Calculated properties

| Compound | Space group | Theory | Electron effective mass m* [m₀] |
|---|---|---|---|
| FeO$_6$PoY | P$\bar{3}$1c | r2SCAN+U | 1.10 |
| PbSe2 | Pa-3 | r2SCAN+rVV10 | 0.85 |
| CuMnIO6 | P42nm | r2SCAN meta-GGA | 3.40 |
| AgAt$_4$Ga | I$\bar{4}$ | r2SCAN+rVV10 | 0.26 |
| Sr2CrMoO6 | C2/m | r2SCAN+U | 3.40 |
| KLiCd3O4 | Cm | r2SCAN meta-GGA | 0.29 |
| Y3ScSe6 | R-3 | r2SCAN+rVV10 | 2.10 |
| O$_{12}$Sc$_4$Ti$_3$ | P$\bar{1}$ | r2SCAN meta-GGA | 8.40 |
| CsP$_2$S$_7$V | C2 | r2SCAN meta-GGA | 9.80 |
| K$_4$(CO$_3$)$_2$·3H$_2$O | C2/c | r2SCAN+rVV10 | 0.66 |
| C$_7$H$_9$FO$_2$ | C2/c | r2SCAN+rVV10 | 2.20 |
| BaNbO2N | P4/mmm | r2SCAN meta-GGA | 0.48 |
| Nb$_3$O$_{24}$P$_6$Rh | R3 | r2SCAN meta-GGA | 6.40 |
| Nd4FeOS6 | No. 186 | r2SCAN meta-GGA | 5.10 |
| Cu$_3$F$_{12}$NpRb$_2$ | C2 | r2SCAN+rVV10 | 6.30 |
| O$_8$P$_2$RaZr | C2/m | r2SCAN meta-GGA | 2.00 |